Computed values

Compound, Space group, Case, Functional, Result
In5N2Sb2As, C2, -, WC, calculated band-gap energy 0.00 eV
orthorhombic Ga2Sc2YN5, Imm2, under uniaxial strain of +1.6% in the [001] direction, r²SCAN+D3(BJ), electron effective mass 0.36 mₑ